Calculated properties

SnPbS2 in P4/mmm; PBE (remark: doubtful: it includes the strain energy of another functional's geometry); energy of mixing ΔE_mix (reference states: PbS and SnS, both in space group Fm-3m) 8.058 meV per atom
cubic Sn₃PbS₄ in Pm-3m; LDA (remark: doubtful: the cell and its end members may not have kept one structure); energy of mixing ΔE_mix (reference states: PbS and SnS, both in space group Fm-3m) 5.880 meV per atom